Simulation summary

We ran transition-state theory on HSE06-D3(BJ)//r2SCAN+rVV10 on the reaction C3H7O* → C3H6 + O* + H* at a full inhibitor layer of isopropanol (bound by iPrOH + OH* → C3H7O* + H2O; 5.0 per nm²) on amorphous HfO2 surface bearing 6.7 OH groups per nm² (1.19 nm² cell) (remark: r2SCAN+rVV10 missed its lab check on layers' densities and losses; a lower path may exist; one patch of a glass that a learned potential made; with estimated vibrations) and found that its base-10 logarithm of the forward rate constant in s⁻¹ at 250 °C is -6.4.